Simulation summary

1. ScCd<sub>2</sub> [Fd-3m, cubic]: DFT-r2SCAN heat of formation -0.20 eV/atom
2. CoAg2Cu2 [R3m]: DFT-PBE (remark: doubtful: it includes the strain energy of another functional's geometry) heat of formation 0.27 eV/atom
3. Sr<sub>6</sub>CN<sub>2</sub>S [P4/mmm, tetragonal]: vdW-DF-C09 (remark: doubtful: it includes the strain energy of another functional's geometry) heat of formation -0.70 eV/atom
4. Ga<sub>2</sub>AlN<sub>2</sub>Sb [P3m1, trigonal]: r2SCAN+rVV10 heat of formation -0.54 eV/atom
5. BaS [F-43m]: PET-OMAD-S (machine-learned potential) heat of formation -1.83 eV/atom [observed: BaS (NaCl type (B1), Fm-3m): formation enthalpy = -2.3 eV/atom (298 K)]
6. TiNbRh<sub>4</sub> [F-43m, cubic]: TPSS (remark: doubtful: it includes the strain energy of another functional's geometry) heat of formation -0.24 eV/atom
7. TlAlZr<sub>2</sub>O<sub>6</sub> [Amm2, orthorhombic]: DFT-PBE (remark: doubtful: it includes the strain energy of another functional's geometry) heat of formation -2.63 eV/atom
8. RbKO [P4/nmm]: PBE+D3(BJ) (remark: doubtful: it includes the strain energy of another functional's geometry) heat of formation -0.98 eV/atom
9. TlGeI3 [Cmcm]: TPSS (remark: doubtful: it includes the strain energy of another functional's geometry) heat of formation -0.53 eV/atom
10. ScB<sub>2</sub>N<sub>3</sub> [P3m1, trigonal]: DFT (LDA) (remark: doubtful: it includes the strain energy of another functional's geometry) heat of formation -0.98 eV/atom
11. Ta<sub>4</sub>CoNi<sub>3</sub>Si<sub>4</sub> [Pm, monoclinic]: DFT-PBEsol (remark: doubtful: it includes the strain energy of another functional's geometry) heat of formation -0.74 eV/atom
12. SnC<sub>2</sub>O<sub>6</sub> [C222, orthorhombic]: DFT-PBE heat of formation -0.97 eV/atom